Computed values

| crystal | space group | case | theory | remark | result |
|---|---|---|---|---|---|
| tetragonal STO | - | point defect Mg_{Ti}, total magnetization (μB): 1 for q = -1, 0 for q = -2 | DD-r²SCAN | one charge is never the lowest (negative U); depends on the cell's size; may include a distortion of the host itself; such values missed their lab check | effective phonon energy (charge -1, along the -1/-2 configuration coordinate) 30 meV; relaxation energy (charge -2, from the geometry of charge -1) 1.32 eV; Huang Rhys factor (charge -2, from the geometry of charge -1) 34; effective phonon energy (charge -2, along the -1/-2 configuration coordinate) 33 meV; emission width at 0 K (electron capture at charge -1) 0.57 eV |
| Ge(111), with one H on each top Ge atom | - | etch step (*Ge)SiH2F → *GeF + SiH2(g) (SiH2 leaving), 1.25 nm² cell | HSE06-D3(BJ)//r²SCAN+rVV10 | its k-points omit Γ, so the gap may be too wide; other bonds change too | calculated gap of the thin slab with its surface states (after the step, with any gaseous product gone) 1.81 eV; highest occupied level of the slab (after the step, with any gaseous product gone, relative to vacuum) -5.17 eV; lowest unoccupied level of the slab (after the step, with any gaseous product gone, relative to vacuum) -3.36 eV |
| thermally driven atomic layer deposition of Ni2Al3 on Ni2Al3(10-11) (Al termination) with a Ni(η5-C5H5)2 half-cycle followed by the Al(C2H5)3 half-cycle | - | doses: 10 Pa for 2 s then 100 Pa for 10 s, with 5 s purges | a mean-field microkinetic model on optB88-vdW//rev-vdW-DF2 (worse than guessing on published processes) | this model missed its lab check; the model has no sink for the precursor's carbon, so any that stays limits growth; no growth of Ni2Al3; that may be false, as this functional puts deposition too far uphill | net Al growth per cycle (100 °C) 0.00 atoms/nm²; net Ni growth per cycle (100 °C) 0.00 atoms/nm² |
| amorphous MgSiO3 | - | reaction Si-O + H2 → Si-H + H-O of one molecule with one Si-O bond, mean over 3 typical bonds | rev-vdW-DF2 on r²SCAN+rVV10 geometries | the same calculation in r2SCAN+rVV10 missed its lab check on reaction energies; a learned potential made the glass; the search is unsure in glasses with a metal | reaction energy (from the free gas and the empty glass, negative if favourable) 1.78 eV |
| amorphous indium gallium zinc oxide with an atomic ratio of In:Ga:Zn = 2:3:1 | - | O atom (bonded to 1 In, 1 Ga and 1 Zn at 1.83 to 2.09 Å), defect-free, melt-quenched sample 3 | r²SCAN with semicore states | such values missed their lab check; a learned potential made the glass | quadrupole coupling C_Q of ¹⁷O 4.29 MHz |
| α-AlF3(01-12) with one extra AlF3 formula unit | - | ligand transfer F* + B(CH3)3 → CH3* + BF(CH3)2, which hands CH3 to the added Al atom (originally bonded to 5 F), periodic surface cell, 1.92 nm² in area | r²SCAN+rVV10 | - | zero-point correction to the adsorption energy before reaction 0.08 eV |
| adsorbate-free Co(0001) surface | - | ordered monolayer of the carboxylic acid C8H8O2 (R-COOH → RCOO* + ½ H2, R = benzyl), 3.17 molecules per square nanometre, with 1 in the computational cell | optB88-vdW on rev-vdW-DF2 geometries | this kind of calculation missed its lab check; such changes were mostly too negative; noisy by about 0.05 eV | change in work function on coating -1.12 eV |
| a regular Hf-O bond near the interface of amorphous HfO2 on amorphous SiO2 (model 2) | - | 0.9 Å into the amorphous HfO2 from interface 1, total charge 0, reaction: among the atoms of Hf-O + H2, a step that breaks Hf-O and H-H and forms Hf-O, Hf-H, Hf-O and O-H | RPBE | one path at one site in one model; a more direct path may be much lower; may include a change elsewhere in the stack; not checked against measurements | energy of the transition state relative to the neutral site alone and H2 in the gas 2.41 eV |
| Hf(NMe2)4 adsorbed on fluorinated anatase TiO2(101), with 5.2 terminal F and 5.2 bridging F per nm² | - | coverage 0.86 per nm², reacted: its Hf on 2 F, rearranged, and in the adsorbate 1 N-N bond formed | r²SCAN+rVV10 | not checked against measurements; electrons probably enter the slab's conduction band, so it's sensitive to the cell and method; other products may be lower | reactive adsorption energy from the gas (negative if exothermic) -2.56 eV |
| ZrSi2 (zirconium disilicide) | #63 | P at a vacancy trap on the Zr sublattice, P neighbors: 2 Si + 5 Zr, one Si relocated (Si site → Zr site), incl. vacancy formation energy, μ(P) from PH3 (reactant) and H2 (product), μ(Zr) from elemental Zr | RPBE on rescaled r²SCAN geometries | not checked against measurements | solution energy (without zero-point energy) 4.00 eV; solution energy (with zero-point energy from r2SCAN) 3.82 eV |
| the reaction HCOOH* → HCO* + OH* on Ru(0001) precovered with 1.3 (Cp) per nm² | - | 1.59 nm² cell | optB88-vdW//rev-vdW-DF2 | the same calculation in rev-vdW-DF2 missed its lab check on clean surfaces' barriers; the clean surface's cell may differ in width | energy of the transition state less that on the clean surface, both relative to the gas -0.06 eV |
| CaSi2 (calcium disilicide) | #166 | Si randomly substituted for Ca, c = 6.1/100 per lattice site, or 18% relative to Ca sites only | r²SCAN on PBEsol geometries | many defects may have changed form on relaxing; not fully relaxed | density of states at the Fermi level 0.23 states/(eV atom) |
| NMe3 adsorbed on bare monoclinic HfO2(-111) | - | non-dissociative adsorption, θ = 0.76 nm⁻² | RPBE-D3//r²SCAN+rVV10 | - | adsorption energy (negative if bound) -1.28 eV |
| am-Ga2O3 | - | O atom (bonded to 3 Ga; 2.88 Å from the defect) at interstitial H (charge +1; as a hydroxyl; nearest metals Ga at 2.3 Å, Ga at 2.6 Å, Ga at 2.7 Å, Ga at 2.7 Å and Ga at 2.9 Å) | r2SCAN | such values missed their lab check; a learned potential made the glass | quadrupole coupling C_Q of ¹⁷O 6.02 MHz; field-gradient asymmetry η 0.23 |
| GaSb (gallium antimonide) | - | point defect Zn_{i}, charge-neutral | PBEsol | from a small supercell, whose images affect the defect strongly | distance from Zn to Ga (the 4 nearest Ga) 2.73 Å; distance from Zn to Sb (the 6 nearest Sb) 3.08 Å |
| Zr substituting for Mo next to O substituting for S in free-standing single-layer 2H-MoS2 | - | - | rev-vdW-DF2 | not checked against measurements | binding energy (positive if they attract) (between neutral defects) 0.60 eV |